Simulation summary

compound, symmetry, functional, B_0 [GPa]
Zn2ZrSi, "P4/mmm, no. 123", DFT-PBEsol, 122
Zn2Pd3Cd3, "Immm, no. 71", PET-MAD-S 1.6 (machine-learned potential), 107